Task: estimate the r2SCAN meta-GGA result for Be₂TeO in P-4m2.
Answer: density ρ 4.943 g/cm^3, average nearest-neighbor distance 1.977 Å, mean nearest-neighbour (NN) distance of tellurium for a coordination number of 4 2.355 Å and mean nearest-neighbour (NN) distance of oxygen for a coordination number of 4 1.850 Å

Task: estimate the DFT (PBEsol) result for AlTaO4 in F-43m (on the lattice of AlVO4).
Answer: lowest optical phonon frequency at Γ (imaginary shown as negative) -215.0 1/cm